DFT results

Q: What does r²SCAN give for Bi4Ca4K2RbCs (I4mm)?
A: The mean electron mass is 0.19 m_e.

Task: estimate the HISS+SOC result for C12H30I4N2 (C2/m) (at 1.5 GPa).
Answer: mean electron mass 2.17 m_e